First-principles data

r2SCAN+U run on CrI₅Mn [I4̄] finished: net magnetization = 1.14 μB/atom
DFT-HSE06 run on K3AlZrBr10 [R3m] finished: calculated bandgap energy = 4.14 eV
DFT-PBE run on BaHfS₃ [Pnma] finished: volume per atom = 24.7 A^3/atom
r2SCAN+rVV10 run on Cl₆ReV [R3] finished: lowest energy among non-FM spin configurations, referenced to FM = -123 meV per magnetic atom